Calculated properties

We ran a collision-limit estimate on ωB97M(2)//PBE0-D3(BJ) on the gas-phase reaction Ag(iPr-amd) → Ag + iPr-amd (iPr-amd: N,N'-diisopropylacetamidinato) (remark: not checked against measurements) and found that its upper limit of log10 k∞ (k∞ in s⁻¹) at 300 °C is -1.9 and its upper limit of log10 k∞ (k∞ in s⁻¹) at 400 °C is 0.9.
When the gas-phase reaction [InMe2(OiPr)]2 → 2 InMe2(OiPr) is calculated with a collision-limit estimate on PBE0-D3(BJ) (remark: not checked against measurements), the upper limit of log10 k∞ (k∞ in s⁻¹) at 200 °C is -1.2 and the upper limit of log10 k∞ (k∞ in s⁻¹) at 300 °C is 2.7.